thallium fluoride-I by optB86b-vdW -> formation energy -1.77 eV/atom; vs observed: TlF (Pbcm): formation enthalpy -324.7 kJ/mol, or -1.683 eV/atom (298 K)